ReO3-type scandium fluoride by GW (G0W0 from LDA) -> calculated Eg^dir 11.70 eV